First-principles data

Within r2SCAN on r2SCAN+rVV10 geometries, intact adsorbed Si(OEt)4 on β-Si3N4 (0001) surface without adsorbates (coverage 0.67 per nm²) (remark: the surface is metastable, as it has a lower form; partly dissociated, with a bond stretched by over 18%) is found to have a change in vacuum level on adsorption (after minus before) of -1.28 eV.